Calculated properties

compound & case & method & remark & lattice constant a [Å] & lattice constant b [Å] & lattice parameter c [Å] \\
\hline
polar orthorhombic ZrO$_2$ (space group Pca2_1) with 12.5% of the cations replaced by Sc and 6.25% by Mo & stress-free, one quasi-random Zr26Sc4Mo2O64 cell & DFT (PBEsol) & not checked against measurements & 5.256 & 5.033 & 5.058 \\